1. K₂PdSSe (Cm): r²SCAN (remark: doubtful) reciprocal of the direction-averaged inverse hole effective mass 1.981 m_0
2. LiLa2NbO6 (P21/c): HISS (remark: doubtful) reciprocal of the direction-averaged inverse hole effective mass 2.199 m_0